We ran r²SCAN on δ-Ni$_5$Ga$_3$ and found that its CIELAB lightness L* is 81, its a* coordinate in CIELAB color space is 0.00, its b* is 11 and its metric chroma C*$_{ab}$ is 11.

We ran r2SCAN+rVV10 on Ge$_2$Se$_3$ in R$\bar{3}$m and found that its CIELAB lightness L* is 69, its a* coordinate in CIELAB color space is 1, its b* is -1 and its metric chroma C*$_{ab}$ is 2.

We ran r²SCAN on Ir$_2$AuBe$_3$ in P4/mmm and found that its CIELAB lightness L* is 72, its a* coordinate in CIELAB color space is 7, its b* is -3 and its metric chroma C*$_{ab}$ is 8.

We ran r²SCAN on Ni$_6$Sn$_2$B in Fm$\bar{3}$m and found that its CIELAB lightness L* is 75, its a* coordinate in CIELAB color space is 0.00, its b* is 11 and its metric chroma C*$_{ab}$ is 11.

We ran r²SCAN on NbWMo$_4$ in C2/m and found that its CIELAB lightness L* is 80, its a* coordinate in CIELAB color space is 2, its b* is -2 and its metric chroma C*$_{ab}$ is 3.

We ran r²SCAN on Ta$_2$RuPd$_6$ in C2/m and found that its CIELAB lightness L* is 80, its a* coordinate in CIELAB color space is 0.00, its b* is 0.00 and its metric chroma C*$_{ab}$ is 0.00.

When Na2BaCd2Sn2 in R-3m is calculated with r²SCAN, the CIELAB lightness L* is 73, the a* coordinate in CIELAB color space is 2, the b* is -5 and the metric chroma C*$_{ab}$ is 5.

When HfNbMo$_4$ in F$\bar{4}$3m is calculated with r²SCAN, the CIELAB lightness L* is 84, the a* coordinate in CIELAB color space is 0.00, the b* is 0.00 and the metric chroma C*$_{ab}$ is 0.00.

We ran r²SCAN on LaAg$_3$Ti$_4$O$_{12}$ in Im$\bar{3}$ and found that its CIELAB lightness L* is 59, its a* coordinate in CIELAB color space is 3, its b* is 5 and its metric chroma C*$_{ab}$ is 6.

We ran r²SCAN on Y$_6$InP$_2$Se$_3$ in C2/m and found that its CIELAB lightness L* is 59, its a* coordinate in CIELAB color space is 6, its b* is -1 and its metric chroma C*$_{ab}$ is 6.

We ran r²SCAN on Co4Ga3Ge in P4/mmm and found that its CIELAB lightness L* is 73, its a* coordinate in CIELAB color space is 0.00, its b* is 3 and its metric chroma C*$_{ab}$ is 3.

When VMn3Rh4 in Pmmm is calculated with r²SCAN, the CIELAB lightness L* is 82, the a* coordinate in CIELAB color space is 0.00, the b* is 4 and the metric chroma C*$_{ab}$ is 4.

We ran r²SCAN on AlB2-type ytterbium diboride and found that its CIELAB lightness L* is 71, its a* coordinate in CIELAB color space is 1, its b* is 1 and its metric chroma C*$_{ab}$ is 1.

We ran r²SCAN on Au6GaSn2 in C2/m and found that its CIELAB lightness L* is 86, its a* coordinate in CIELAB color space is 0.00, its b* is 2 and its metric chroma C*$_{ab}$ is 2.

When CaIrZn$_{11}$ in C2/m is calculated with r²SCAN, the CIELAB lightness L* is 84, the a* coordinate in CIELAB color space is 2, the b* is 4 and the metric chroma C*$_{ab}$ is 4.

When SrNiPt$_2$Ga$_4$ in R$\bar{3}$m is calculated with r²SCAN, the CIELAB lightness L* is 78, the a* coordinate in CIELAB color space is 2, the b* is 8 and the metric chroma C*$_{ab}$ is 8.

When ScTiAl$_6$ in P4/mmm is calculated with r²SCAN, the CIELAB lightness L* is 80, the a* coordinate in CIELAB color space is -3, the b* is 1 and the metric chroma C*$_{ab}$ is 3.

When elemental mercury (Hg) in Im$\bar{3}$m is calculated with r²SCAN, the CIELAB lightness L* is 80, the a* coordinate in CIELAB color space is 0.00, the b* is -5 and the metric chroma C*$_{ab}$ is 5.

When Sr2ScRhO6 in Fm-3m is calculated with r²SCAN, the CIELAB lightness L* is 41, the a* coordinate in CIELAB color space is 18, the b* is 8 and the metric chroma C*$_{ab}$ is 20.

We ran r²SCAN on Co1 Fe1 Ge4 in Cmmm, orthorhombic and found that its CIELAB lightness L* is 74, its a* coordinate in CIELAB color space is 0.00, its b* is -4 and its metric chroma C*$_{ab}$ is 4.

We ran r²SCAN on ScMg5Ga6 in Immm and found that its CIELAB lightness L* is 88, its a* coordinate in CIELAB color space is 2, its b* is 3 and its metric chroma C*$_{ab}$ is 4.

We ran r²SCAN on Hf$_4$Ru$_3$Rh in I4/mmm and found that its CIELAB lightness L* is 73, its a* coordinate in CIELAB color space is 2, its b* is 4 and its metric chroma C*$_{ab}$ is 4.

When Y3Au2Al9 in Immm is calculated with r²SCAN, the CIELAB lightness L* is 82, the a* coordinate in CIELAB color space is -1, the b* is 1 and the metric chroma C*$_{ab}$ is 2.

When Ca$_3$Ni$_2$As$_4$ in C2/m is calculated with r²SCAN, the CIELAB lightness L* is 72, the a* coordinate in CIELAB color space is 1, the b* is 3 and the metric chroma C*$_{ab}$ is 3.